Computed values

Y2In3PuTe6 (C2/m) by r2SCAN+rVV10 => mh* (5° from c) 0.58 m0, hole effective mass at 5° from the normal to the bc plane 1.0 m0, b-axis hole effective mass 1.2 m0
Al2S2ICl (Cm) by r2SCAN + spin-orbit coupling => hole-band spin splitting 3 meV, valence-band spin-splitting constant 0.11 eV Å, spin-splitting energy ΔE (CB) 2 meV
Cu2(SeO3)2·H2O (P21/c) by r2SCAN => elastic stiffness constant C46 1.6 GPa
LiAcOS (P4/nmm) by r2SCAN => calculated lowest direct bandgap 3.72 eV, calculated band gap with SOC 3.63 eV
Ti6SnBi (Pm-3) by r2SCAN => incompressibility 108 GPa
Cs2HgZn2Se4 (C2/m) by r2SCAN+rVV10 shifted to the HSE06 gap => calculated absorption onset energy minus bandgap 0.81 eV, energy at which direct absorption first reaches 10 per micrometre 3.32 eV, direct absorption coefficient at 589 nm 0.25 per μm, ideal solar conversion efficiency of a 0.5 micron thick PV cell without phonon-assisted absorption 10.8 %
CoSn3Te (P21) by r2SCAN+rVV10 => Te 5s orbital occupancy per atom 1.8, centroid of the occupied Te 5s PDOS (EF = 0) -11.65 eV, Te 5p orbital occupancy per atom 4.2, centroid of the occupied Te 5p PDOS (EF = 0) -3.21 eV
Ba2BeH6 (P-3m1) by r2SCAN shifted to the HSE06 gap => ordinary-ray index of refraction at a wavelength of 589 nm 2.35, refractive index along the c axis at 589 nm 2.28
C2H8N6NiS2 (P21/c) by r2SCAN+rVV10 => b-axis hole effective mass 5.0 m0, mh* (6° from c) 7.0 m0, hole effective mass at 6° from the normal to the bc plane 22 m0
La5Ir2Ag2 (Cmce) by r2SCAN => Ag 4d orbital occupancy per atom 9.7, centroid of the occupied Ag 4d PDOS (EF = 0) -5.18 eV
Sr10Pd (C2/m) by r2SCAN => N_4d(EF) of Sr in states/(eV·Sr atom) 0.47, N_4d(EF) of Pd in states/(eV·Pd atom) 0.021
LiNiNpS3 (P21/m) by r2SCAN => Ni 3d orbital occupancy per atom 8.6, centroid of the occupied Ni 3d PDOS (EF = 0) -2.31 eV, Np 6d orbital occupancy per atom 2.2, Np 5f orbital occupancy per atom 4.1, centroid of the occupied Np 5f PDOS (EF = 0) -0.85 eV, S 3p orbital occupancy per atom 4.7